Compound, Symmetry, Case, Functional, Remark, Result
gallium nitride (GaN), -, "F-on-N substitution complexed with a Zn-on-Ga substitution (FN–ZnGa), charge +1, atom: Zn with 3 N at 1.94 to 1.95 Å and 1 F at 2.43 Å, part of the defect", r²SCAN ΔSCF, "such values missed their lab check, which had only other elements", "Zn 2p core-level binding energy shift relative to substitutional Zn on the Ga site in charge state -1 1.58 eV; initial-state component of the Zn 2p XPS chemical shift, referenced to zinc substituting for gallium in the -1 charge state 1.57 eV; Zn 2p XPS shift due to final-state effects (referenced to zinc substituting for gallium in the -1 charge state) 0.01 eV"
amorphous oxide of Ga and Zn in the atomic ratio 5:1, -, "Zn atom (neighbours O at 1.88, 1.91 and 2.03 Å; nearest metal Ga at 3.14 Å; 2.59 Å from the defect) at an O vacancy (charge +2; the missing O was bonded to 2 Ga and 1 Zn; nearest metals Ga at 2.1 Å, Ga at 2.5 Å, Zn at 2.6 Å, Ga at 2.9 Å and Ga at 3.3 Å)", r²SCAN ΔSCF, "not checked against measurements; a learned potential made the glass; includes a lasting rearrangement of the glass; without the cell's charged background, about 0.2 eV higher per unit of positive charge", Zn 2p binding energy relative to the average for zinc in the defect-free film 0.79 eV
amorphous oxide of In and Zn in the atomic ratio 1:2, -, "Zn atom (with a share of the trapped electrons; neighbours O at 1.95, 1.99 and 2.08 Å; nearest metal Zn at 2.48 Å; 1.68 Å from the defect) at an O vacancy (charge 0; the missing O was bonded to 4 Zn; nearest metals Zn at 1.6 Å, Zn at 1.7 Å, Zn at 1.8 Å, Zn at 2.4 Å and Zn at 3.4 Å)", r²SCAN ΔSCF, not checked against measurements; a learned potential made the glass, Zn 2p binding energy relative to the average for zinc in the defect-free film -0.07 eV
amorphous oxide of In and Zn in the atomic ratio 1:3, -, "Zn atom (neighbours O at 1.93, 1.99 and 1.99 Å; H at 1.66 Å; nearest metal Zn at 2.82 Å; 1.66 Å from the defect) at an O vacancy holding one H (charge -1; as H on metal; the missing O was bonded to 1 In and 3 Zn; nearest metals In at 1.5 Å, Zn at 1.8 Å, Zn at 1.9 Å, Zn at 2.2 Å and In at 3.3 Å)", LAK ΔSCF on r²SCAN geometries, "not checked against measurements; a learned potential made the glass; it may ionize in a larger cell; metals trap two of the electrons, and in HSE06 such forms are almost never as stable as charge +1; without the cell's charged background, about 0.2 eV higher per unit of positive charge", Zn 2p binding energy relative to the average for zinc in the defect-free film 0.03 eV
amorphous Ga-Zn oxide (Ga:Zn = 1:2), -, "Zn atom (with a share of the trapped electrons; neighbours O at 1.96, 2.00 and 2.17 Å; nearest metal Ga at 2.47 Å; 1.97 Å from the defect) at an O vacancy (charge 0; the missing O was bonded to 1 Ga and 3 Zn; nearest metals Ga at 1.4 Å, Zn at 2.0 Å, Zn at 2.4 Å, Zn at 2.5 Å and Ga at 3.4 Å)", LAK ΔSCF on r²SCAN geometries, not checked against measurements; a learned potential made the glass; includes a lasting rearrangement of the glass, Zn 2p binding energy relative to the average for zinc in the defect-free film -0.22 eV
amorphous In-Ga-Zn oxide (In:Ga:Zn = 2:1:3), -, "Zn atom (with a share of the trapped electrons; neighbours O at 2.02, 2.08 and 2.10 Å; nearest metal Zn at 2.43 Å; 1.63 Å from the defect) at an O vacancy (charge 0; the missing O was bonded to 1 In, 1 Ga and 2 Zn; nearest metals Zn at 1.6 Å, Zn at 1.6 Å, In at 2.0 Å, Ga at 2.3 Å and Zn at 3.3 Å)", LAK ΔSCF on r²SCAN geometries, not checked against measurements; a learned potential made the glass, Zn 2p binding energy relative to the average for zinc in the defect-free film -0.02 eV
a-In–Ga–Zn–O with cation ratio In:Ga:Zn = 1:3:6, -, "Zn atom (neighbours O at 1.93, 1.95, 2.02 and 2.02 Å; nearest metal Zn at 2.77 Å), defect-free, quenched sample 7", LAK ΔSCF on r²SCAN geometries, not checked against measurements; a learned potential made the glass, Zn 2p binding energy relative to the average for zinc in the defect-free film 0.15 eV
amorphous Ga-Zn oxide (Ga:Zn = 1:5), -, "Zn atom (neighbours O at 1.86, 1.95, 1.96 and 2.10 Å; nearest metal Zn at 2.62 Å; 2.49 Å from the defect) at interstitial H (charge +1; as a hydroxyl; nearest metals Zn at 2.4 Å, Zn at 2.5 Å, Zn at 2.6 Å, Zn at 2.8 Å and Zn at 2.8 Å)", r²SCAN ΔSCF, "not checked against measurements; a learned potential made the glass; without the cell's charged background, about 0.2 eV higher per unit of positive charge", Zn 2p binding energy relative to the average for zinc in the defect-free film -0.33 eV
a-In–Ga–Zn–O with cation ratio In:Ga:Zn = 3:2:1, -, "Zn atom (neighbours O at 1.97, 1.99 and 2.00 Å; H at 1.71 Å; nearest metal Ga at 3.06 Å; 1.71 Å from the defect) at interstitial H (charge -1; as H on metal; nearest metals Zn at 1.7 Å, In at 1.8 Å, In at 2.6 Å, In at 3.3 Å and Ga at 3.7 Å)", HSE06 ΔSCF on r²SCAN geometries, "not checked against measurements; a learned potential made the glass; usually not the lowest form at this charge; without the cell's charged background, about 0.2 eV higher per unit of positive charge", Zn 2p binding energy relative to the average for zinc in the defect-free film 0.26 eV
gallium arsenide (GaAs), -, "Te-on-As substitution complexed with a Zn-on-Ga substitution (TeAs–ZnGa), charge 0, atom: Zn with 3 As at 2.41 Å and 1 Te at 2.68 Å, part of the defect", r²SCAN ΔSCF, "such values missed their lab check, which had only other elements; one k-point can split like atoms by about 0.3 eV", "Zn 2p core-level binding energy shift relative to substitutional Zn on the Ga site in charge state -1 0.47 eV; initial-state component of the Zn 2p XPS chemical shift, referenced to zinc substituting for gallium in the -1 charge state 0.46 eV; Zn 2p XPS shift due to final-state effects (referenced to zinc substituting for gallium in the -1 charge state) 0.01 eV"
amorphous Al₂O₃/amorphous InGaZnO₄ heterostructure, -, Zn atom (bonded to 4 O at 1.97 to 2.03 Å; 1.9 Å from the defect's centre; 4.1 Å into the amorphous InGaZnO4 from the interface) at an O vacancy (charge +2; 3.9 Å into the amorphous InGaZnO4 from the interface) in a stack, PBEsol ΔSCF on HSE06 geometries, atoms' shifts narrowly missed their lab check; one small model of the interface; includes a wider rearrangement of the stack; an unsure alignment, "XPS binding-energy shift of Zn 2p from the same atom's defect-free value 0.12 eV; Zn 2p ΔBE, initial-state part (with defect minus without, same atom) 0.14 eV; Zn 2p chemical shift due to final-state effects, relative to the same atom in the defect-free system -0.02 eV"
amorphous oxide of In and Zn in the atomic ratio 1:1, -, "Zn atom (neighbours O at 2.08, 2.09, 2.10 and 2.20 Å; H at 1.70 Å; nearest metal Zn at 2.82 Å; 1.7 Å from the defect) at interstitial H (charge -1; as H on metal; nearest metals Zn at 1.7 Å, Zn at 1.8 Å, Zn at 2.8 Å, Zn at 3.1 Å and In at 3.5 Å)", LAK ΔSCF on r²SCAN geometries, "not checked against measurements; a learned potential made the glass; usually not the lowest form at this charge; without the cell's charged background, about 0.2 eV higher per unit of positive charge", Zn 2p binding energy relative to the average for zinc in the defect-free film -0.12 eV
amorphous Al₂O₃/amorphous InGaZn₄O₇ heterostructure, -, Zn atom (bonded to 4 O at 1.90 to 2.03 Å; 2.9 Å from the defect's centre; 5.3 Å into the amorphous InGaZn4O7 from the other interface) at interstitial H (charge +1; 6.9 Å into the amorphous InGaZn4O7 from the interface) in a stack, r²SCAN ΔSCF on HSE06 geometries, atoms' shifts narrowly missed their lab check; one small model of the interface; atoms move off their sites, ΔBE(Zn 2p) vs. the interior mean of defect-free amorphous InGaZn₄O₇ 0.58 eV
amorphous In-Ga-Zn oxide (In:Ga:Zn = 1:1:2), -, nearest metal to an H on metal at an O vacancy holding two H (charge 0), LAK ΔSCF on r²SCAN geometries, not checked against measurements; a learned potential made the glass; some sites include a lasting rearrangement of the glass, "Zn 2p binding energy minus its mean over Zn atoms in the defect-free film, highest of 7 sites where the atom in question is Zn 0.44 eV; Zn 2p binding energy shift scatter (1σ, 7 sites where the selected atom is Zn) 0.38 eV"
amorphous Al2O3 on amorphous InGa3Zn2O8, -, Zn atom (bonded to 4 O at 1.88 to 2.22 Å; 2.3 Å from the defect's centre; 1.5 Å into the amorphous InGa3Zn2O8 from the interface) at interstitial H (charge +1; 0.9 Å into the amorphous InGa3Zn2O8 from the interface) in a stack, HSE06 ΔSCF, atoms' shifts narrowly missed their lab check; one small model of the interface, ΔBE(Zn 2p) vs. the interior mean of defect-free amorphous InGa₃Zn₂O₈ 1.08 eV
amorphous In-Ga-Zn oxide (In:Ga:Zn = 3:1:2), -, "Zn atom (neighbours O at 1.95, 1.95 and 2.03 Å; H at 1.66 Å; nearest metal Ga at 2.90 Å; 1.66 Å from the defect) at an O vacancy holding two H (charge 0; as two H on metals; the missing O was bonded to 1 In and 2 Zn; nearest metals Zn at 2.0 Å, In at 2.0 Å, Zn at 2.3 Å, In at 3.2 Å and Ga at 3.5 Å)", r²SCAN ΔSCF, not checked against measurements; a learned potential made the glass, Zn 2p binding energy relative to the average for zinc in the defect-free film 0.49 eV
amorphous InGaZnO4 of low density (5.53 g/cm³), -, "Zn atom (neighbours O at 1.91, 1.96, 1.98 and 2.18 Å; nearest metal Ga at 2.78 Å; 3.26 Å from the defect) at an O vacancy (charge +2; the missing O was bonded to 1 In, 1 Ga and 2 Zn; nearest metals Zn at 1.5 Å, Ga at 2.3 Å, In at 2.4 Å, Ga at 3.2 Å and Zn at 3.3 Å)", r²SCAN ΔSCF, "not checked against measurements; a learned potential made the glass; without the cell's charged background, about 0.2 eV higher per unit of positive charge", Zn 2p binding energy relative to the average for zinc in the defect-free film -0.22 eV
amorphous Ga-Zn oxide (Ga:Zn = 2:1), -, "Zn atom (neighbours O at 1.90, 1.94 and 1.99 Å; H at 1.73 Å; nearest metal Ga at 2.63 Å; 1.73 Å from the defect) at an O vacancy with one H 2.8 Å away (charge -1; as H on metal; the missing O was bonded to 2 Ga and 1 Zn; the metals nearest to the vacant site are Ga at 1.5 Å, Ga at 1.5 Å, Zn at 2.6 Å, Ga at 3.5 Å and Zn at 3.5 Å)", LAK ΔSCF on r²SCAN geometries, "not checked against measurements; a learned potential made the glass; metals trap two of the electrons; without the cell's charged background, about 0.2 eV higher per unit of positive charge", Zn 2p binding energy relative to the average for zinc in the defect-free film -0.46 eV
a-In–Ga–Zn–O with cation ratio In:Ga:Zn = 1:4:1, -, "Zn atom (neighbours O at 1.90, 1.94, 1.96 and 2.00 Å; nearest metal Ga at 2.88 Å), defect-free, quenched sample 6", LAK ΔSCF on r²SCAN geometries, not checked against measurements; a learned potential made the glass, Zn 2p binding energy relative to the average for zinc in the defect-free film -0.10 eV
a-In–Ga–Zn–O with cation ratio In:Ga:Zn = 2:1:2, -, "Zn atom (with a share of the trapped electrons; neighbours O at 2.10, 2.13, 2.15 and 2.27 Å; nearest metal Ga at 2.61 Å; 1.92 Å from the defect) at an O vacancy (charge 0; the missing O was bonded to 2 Ga and 1 Zn; nearest metals Ga at 1.3 Å, Zn at 1.9 Å, Ga at 2.7 Å, Zn at 2.8 Å and In at 3.4 Å)", r²SCAN ΔSCF, not checked against measurements; a learned potential made the glass; includes a lasting rearrangement of the glass, Zn 2p binding energy relative to the average for zinc in the defect-free film -0.10 eV
amorphous oxide of Ga and Zn in the atomic ratio 1:1, -, "Zn atom (neighbours O at 1.83 and 2.01 Å; H at 1.54 Å; nearest metal Ga at 3.03 Å; 1.54 Å from the defect) at an O vacancy holding one H (charge +1; as H on metal; the missing O was bonded to 1 Ga and 3 Zn; nearest metals Zn at 2.0 Å, Zn at 2.0 Å, Ga at 2.1 Å, Zn at 2.1 Å and Ga at 3.2 Å)", LAK ΔSCF on r²SCAN geometries, "not checked against measurements; a learned potential made the glass; without the cell's charged background, about 0.2 eV higher per unit of positive charge", Zn 2p binding energy relative to the average for zinc in the defect-free film 0.64 eV
zinc selenide (ZnSe), -, "Cl-on-Se substitution complexed with the Zn vacancy (ClSe–VZn), charge -1, atom: Zn with 3 Se at 2.43 to 2.44 Å and 1 Cl at 2.48 Å, 2.5 Å from the defect", PBEsol ΔSCF on r²SCAN geometries, "such values missed their lab check, which had only other elements", Zn 2p core-level binding energy shift from the defect-free crystal 0.03 eV
amorphous In-Ga-Zn oxide (In:Ga:Zn = 1:2:1), -, "Zn atom (neighbours O at 1.93, 2.05 and 2.31 Å; H at 1.60 Å; nearest metal Ga at 2.83 Å; 1.6 Å from the defect) at interstitial H (charge -1; as H on metal; nearest metals Zn at 1.6 Å, Zn at 1.8 Å, Zn at 2.9 Å, In at 3.3 Å and Ga at 3.5 Å)", LAK ΔSCF on r²SCAN geometries, "not checked against measurements; a learned potential made the glass; usually not the lowest form at this charge; includes a lasting rearrangement of the glass; without the cell's charged background, about 0.2 eV higher per unit of positive charge", Zn 2p binding energy relative to the average for zinc in the defect-free film 0.48 eV
a-In–Ga–Zn–O with cation ratio In:Ga:Zn = 2:3:1, -, "Zn atom (neighbours O at 1.85, 1.93 and 2.28 Å; H at 1.64 Å; nearest metal Zn at 2.63 Å; 1.64 Å from the defect) at an O vacancy holding one H (charge -1; as H on metal; the missing O was bonded to 1 In, 1 Ga and 2 Zn; nearest metals Zn at 1.8 Å, Zn at 1.9 Å, Ga at 2.1 Å, In at 2.4 Å and In at 3.4 Å)", LAK ΔSCF on r²SCAN geometries, "not checked against measurements; a learned potential made the glass; metals trap two of the electrons, and in HSE06 such forms are almost never as stable as charge +1; without the cell's charged background, about 0.2 eV higher per unit of positive charge", Zn 2p binding energy relative to the average for zinc in the defect-free film 0.23 eV
amorphous oxide of In and Zn in the atomic ratio 1:5, -, nearest metal to an H on metal at interstitial H (charge -1), r²SCAN ΔSCF, "not checked against measurements; a learned potential made the glass; without the cell's charged background, about 0.2 eV higher per unit of positive charge; some sites aren't minima in HSE06; some sites include a lasting rearrangement of the glass; most sites probably have a lower form", "Zn 2p ⟨ΔE_b⟩ over 22 Zn sites (zero at the mean Zn binding energy of the film without defects) 0.11 eV; lower end of the range of Zn 2p binding-energy shifts ΔE_b at 22 Zn sites (zero at the Zn mean of the film without defects) -0.36 eV; Zn 2p binding energy minus its mean over Zn atoms in the defect-free film, highest of 22 sites where the atom in question is Zn 0.67 eV; ΔE_B(Zn 2p) averaged over the 19 sites with a first coordination shell of 3 O and 1 H, measured from the mean Zn value in the film without defects 0.09 eV; ΔE_B(Zn 2p) averaged over the 3 sites with a first coordination shell of 4 O and 1 H, measured from the mean Zn value in the film without defects 0.20 eV"
bilayer model 2 of a-SiO₂ on top of a-InGaZnO₄, -, Zn atom (bonded to 4 O at 1.97 to 2.18 Å; 4.5 Å from the defect's centre; 0.9 Å into the amorphous InGaZnO4 from the interface) at an O vacancy with 2 N in place of 2 O beside it (charge +6; 4.0 Å into the amorphous InGaZnO4 from the interface) in a stack, r²SCAN ΔSCF on HSE06 geometries, atoms' shifts narrowly missed their lab check; one small model of the interface; includes a wider rearrangement of the stack; an unsure alignment; atoms move off their sites; the defect has rebonded away from its first site, XPS binding-energy shift of Zn 2p from the same atom's defect-free value 1.67 eV
amorphous HfO₂/amorphous In₃GaZn₂O₈ heterostructure, -, Zn atom (bonded to 3 O at 1.97 to 2.15 Å and 1 Ga at 2.48 Å; 1.6 Å from the defect's centre; 1.3 Å into the amorphous In3GaZn2O8 from the interface) at an O vacancy (charge 0; 0.5 Å into the amorphous In3GaZn2O8 from the interface) in a stack, HSE06 ΔSCF, atoms' shifts narrowly missed their lab check; one small model of the interface, XPS binding-energy shift of Zn 2p from the same atom's defect-free value 0.24 eV
alpha-Al2O3, R-3c, "Ga on Al's site next to Zn on Al's site, charge -1, atom: Zn with 6 O at 1.94 to 2.19 Å, part of the defect", r²SCAN ΔSCF, "such values missed their lab check, which had only other elements", "Zn 2p core-level binding energy shift relative to substitutional Zn on the Al site in charge state -1 0.00 eV; initial-state component of the Zn 2p XPS chemical shift, referenced to zinc substituting for aluminum in the -1 charge state 0.00 eV; Zn 2p XPS shift due to final-state effects (referenced to zinc substituting for aluminum in the -1 charge state) 0.00 eV"
a-In–Ga–Zn–O with cation ratio In:Ga:Zn = 3:1:1, -, "Zn atom (neighbours O at 1.92, 1.98, 2.01 and 2.02 Å; nearest metal Zn at 2.85 Å), defect-free, quenched sample 5", r²SCAN ΔSCF, not checked against measurements; a learned potential made the glass, Zn 2p binding energy relative to the average for zinc in the defect-free film 0.12 eV
amorphous HfO₂/amorphous InGaZn₄O₇ heterostructure, -, Zn atom (bonded to 4 O at 1.95 to 2.12 Å; 2.0 Å from the defect's centre; 1.5 Å into the amorphous InGaZn4O7 from the interface) at an O vacancy (charge 0; 0.6 Å into the amorphous InGaZn4O7 from the interface) in a stack, PBEsol ΔSCF on HSE06 geometries, atoms' shifts narrowly missed their lab check; one small model of the interface, "ΔBE(Zn 2p) vs. the interior mean of defect-free amorphous InGaZn₄O₇ -0.43 eV; zinc 2p chemical shift excluding final-state screening, referred to the average photoemission line inside the amorphous InGaZn₄O₇ film without the defect -0.04 eV; core-hole relaxation contribution to the Zn 2p chemical shift vs. the defect-free a-InGaZn₄O₇ interior average -0.39 eV"
a-In–Ga–Zn–O with cation ratio In:Ga:Zn = 5:1:6, -, "Zn atom (neighbours O at 1.97, 1.99 and 2.05 Å; H at 1.64 Å; nearest metal Zn at 2.83 Å; 1.64 Å from the defect) at interstitial H (charge -1; as H on metal; nearest metals Zn at 1.6 Å, In at 2.0 Å, In at 3.3 Å, In at 3.3 Å and Zn at 3.4 Å)", r²SCAN ΔSCF, "not checked against measurements; a learned potential made the glass; usually not the lowest form at this charge; without the cell's charged background, about 0.2 eV higher per unit of positive charge", Zn 2p binding energy relative to the average for zinc in the defect-free film -0.30 eV
zinc-blende ZnS, F-43m, "vacancy of S, charge 0, atom: Zn with 3 S at 2.26 Å, 2.7 Å from the defect", HSE06 ΔSCF on r²SCAN geometries, "such values missed their lab check, which had only other elements", Zn 2p core-level binding energy shift from the defect-free crystal 0.63 eV